First-principles data

rev-vdW-DF2 predicts that CH3N(a) → CH3(a) + N(a) on the Ru(0001) facet has a C-N bond length in the transition state (breaking bond) of 1.96 Å, a modulus of the imaginary harmonic frequency of the transition structure on a rigid slab of 597 cm^-1, a net atomic Bader charges summed over the adsorbate in the transition state of -0.72 e and a ΔZPE‡ (forward) of -0.11 eV.